crystal  symmetry  method  remark  hole effective mass (harmonic mean over directions) [m₀]
C10H12P2O4  P-1  HSE06+D3  doubtful  2.447